Within DFT (PBEsol), tetragonal AsSeO (I4/mmm) is found to have an E_form of -0.40 eV per atom. Within DFT (PBEsol), monoclinic In₄Al₂NSb₃As₂ (Pm) is found to have a bulk elastic modulus of 57 GPa. Within PET-MAD-S 1.6+D3(BJ) (machine-learned potential), rhombohedral Hg₇S₂Se₃Te₂ (R3m) is found to have an elastic tensor component C44 of 10.22 GPa, a Poisson's ratio (Hill) of 0.380, a polycrystalline longitudinal sound velocity of 2.859 km s⁻¹, a S-wave velocity of the polycrystalline material of 1.256 km s⁻¹ and a Debye temperature (elastic) of 136.3 K. tetragonal ordered Ba₀.₂₅Sr₀.₇₅NiSi (I4mm) ((100)-plane biaxial strain: +2.25%) was studied in PET-OMAD-S (machine-learned potential) (remark: without LO-TO splitting), where its highest-frequency Γ mode without LO–TO splitting equals 358 cm^-1. chalcopyrite ZnSnAs₂ (-2.4% uniaxial deformation along [001]) was studied in PET-OMat-S+D3(BJ) (machine-learned potential), where its lowest zone-centre optic mode frequency (negative when imaginary) equals 49.99 cm^-1. tetragonal MgCeSn (I4/mmm) ((100)-plane biaxial strain: +2%) was studied in DFT (PBEsol), where its unit-cell edge length c equals 16.42 Å, its theoretical density equals 5.821 g/cm^3, its avg. NN distance r_NN equals 3.126 Å, its minimum first-shell distance around Sn equals 3.079 Å, its longest Sn bond length in the first coordination shell equals 3.267 Å and its lattice strain perpendicular to the (100) planes equals -1.512 %. Within DFT (PBEsol), triclinic Ca₂Bi₂O₇ (P-1) (remark: doubtful) is found to have an average high-frequency dielectric constant of 4.992 and a long-wavelength index of refraction (isotropic average) of 2.234. LaNi2Al3 (P6/mmm) was studied in MACE-MPA-0 (machine-learned potential), where its polycrystalline shear modulus in the Voigt-Reuss-Hill approximation equals 54.66 GPa, its Hill-averaged Young's modulus equals 138.1 GPa, its elastic tensor component C11 equals 156.2 GPa, its elastic tensor component C12 equals 57.39 GPa, its elastic tensor component C13 equals 70.31 GPa and its elastic tensor component C33 equals 169.3 GPa. Within r2SCAN+D3(BJ), NbSe2Br2 (P-1) is found to have a theoretical minimum vertical band gap of 1.267 eV. Within Stillinger-Weber (force field), rhombohedral Hg₇S₅Se₂ (R3m) is found to have a lowest zone-centre optic mode frequency (negative when imaginary) of 21.53 cm^-1. Within hybrid DFT (HSE06), orthorhombic SrLuCuS₃ (Cmcm) is found to have a highest Γ-point phonon frequency of the simulation cell of 301.1 cm^-1. Within DFT (LDA), trigonal PbGe₈Si₃ (P3m1) (remark: without LO-TO splitting) is found to have a highest-frequency Γ mode without LO–TO splitting of 391 cm^-1.